{"formula": "Nb₄SnC₂Te", "sg": "P-6m2, no. 187", "xc": "r2SCAN", "cell volume per atom [Å^3/atom]": 16.2}